With HSE06, we obtain for near-interface Al_In after H addition in a stack of amorphous Al₂O₃ on (001)-oriented bixbyite In₂O₃ (in the bixbyite In₂O₃ region, d = 6.6 Å from interface 1) (remark: one site in one model; a metastable level; involves a charge at which the stack's own anions bond to each other; its depth differs with its charge; this method missed its lab check) a transition level above valence band of bixbyite In2O3 (+3/+2) of 1.39 eV.